| crystal | case | method | Si(central)–B(leaving) bond length [Å] | imaginary frequency magnitude [cm^-1] | length of the forming Si–O bond [Å] | angle of the bond being formed to the leaving-group bond [degrees] |
|---|---|---|---|---|---|---|
| first transition state in the aqueous oxidation of the Si-B bond of SiF3-BH3⁻ (a cluster model of boron-doped silicon) by peracetic acid | 3 further explicit waters, etchant at 1 mol/L, multistep oxidation; at this point: Si-O forms and 2 H transfers | B3LYP-D4/C-PCM | 2.001 | 560 | 1.946 | 89 |